HSE06 gives the Ti_Si-Oᵢ associate in 4H-SiC in P6₃mc, No. 186 (4H, Si(k) site, q = +1, S = 1/2, approx. Cs symmetry) a net spin on all the C atoms of 0.74 electrons, a net spin on all the O atoms of 0.07 electrons, a net spin on all the Si atoms of 0.06 electrons and a net spin on all the Ti atoms of 0.14 electrons.